With r2SCAN+rVV10, we obtain for a top La atom (originally bonded to 9 F) carrying 2 SCH3 (the surface has 2 F fewer) on LaF3(0001) facet (1.33 nm² supercell) a Bader charge of the La atom of 2.30 e, a total Bader charge of the ligands of -1.28 e, an outward displacement of the La atom of 0.00 Å, a length of the La atom's shortest bond to the surface of 2.41 Å and a number of the La atom's remaining bonds to the surface of 8.